Calculated properties

* Mg2S3TeZn2 (space group Amm2, No. 38), external pressure of 4 GPa: HISS computed VBM–CBM gap 2.4 eV
* As2Ba2Be (space group Cmc21, No. 36): HSEsol atomic volume 30 Å^3/atom
* GeHfS2 (space group R-3m, No. 166): PET-OMat-S (machine-learned potential) compression modulus 56 GPa
* TiMo3 (space group Immm): DFT-PBEsol density of states N(E) averaged over approximately E_F ± 0.2 eV 0.652 states/eV per atom, mean carrier speed at the Fermi energy 5.154 10⁵ m/s
* Cs2HgTe2 (space group I4/mmm, No. 139): HSEsol onset of the high-absorption region (α ≥ 10/μm) 3.393 eV, reflectance at 589 nm 12.75 %, n(589 nm) 2.111, imaginary refractive index (589 nm) 0.000, n(193 nm) 1.774, imaginary refractive index (193 nm) 0.947
* Hg3MgS4 (space group P-43m, No. 215): optB86b-vdW average electron effective mass 0.06 m0
* CuGa2Pt2 (space group P-3m1, No. 164): DFT-HSE06 formation energy from the elements -0.6 eV/atom
* SiYZn2 (space group Amm2, No. 38), keeping the YZn2Ga lattice: r2SCAN+SOC computed VBM–CBM gap 0.0 eV
* antiperovskite Ca3SnO (space group Pm-3m), +1.5% biaxial strain in the (111) plane, other dimensions held: DFT-HSE06 average nearest-neighbour interatomic distance 2.637 Å, minimum first-shell distance around Sn 3.431 Å, maximum first-shell bond length around tin 3.465 Å
* Ga2MnRu3 (space group P-3m1, No. 164), keeping the MnNi3Ga2 lattice: r2SCAN+rVV10 net spin moment 0.4 μB/atom
* Bi2Fe2O7 (space group C2/m, No. 12): rev-vdW-DF2 (remark: doubtful: it includes the strain energy of another functional's geometry) formation energy from the elements -1.1 eV/atom
* Cd3HgTe6Zn2 (space group Cm, No. 8): DFT-HSE06 wavenumber of the lowest-lying optical phonon at the Brillouin zone centre (negative if imaginary) 27.31 cm^-1
* Ni5Ag (space group P4/mmm): MACE-MPA-0 (machine-learned potential) C44 96.44 GPa, Poisson's ratio (Hill) 0.312, speed of sound (longitudinal, polycrystalline) 5.400 km s⁻¹, S-wave velocity of the polycrystalline material 2.824 km s⁻¹, θ_D^el 409.4 K
* vacancy-ordered double perovskite Cl6Cs2Ge (space group Fm-3m, No. 225): DFT-PBEsol Poisson's ratio (Hill) 0.272, speed of sound (longitudinal, polycrystalline) 2.411 km s⁻¹, S-wave velocity of the polycrystalline material 1.349 km s⁻¹, θ_D^el 144.6 K
* Co2In3Ti3 (space group P-62m, No. 189): DFT-PBEsol C33 208.4 GPa, C44 72.72 GPa, Poisson's ratio (Hill) 0.281, speed of sound (longitudinal, polycrystalline) 5.412 km s⁻¹, S-wave velocity of the polycrystalline material 2.989 km s⁻¹, θ_D^el 392.9 K
* TiAl3-type Pd3V, +1.5% shear, axes [100] and [001]: GAM density of states N(E) averaged over approximately E_F ± 0.2 eV 1.129 states/eV per atom, mean carrier speed at the Fermi energy 2.503 10⁵ m/s, spin polarization near E_F 44.19 %, maximum site-projected spin moment 1.896 Bohr magnetons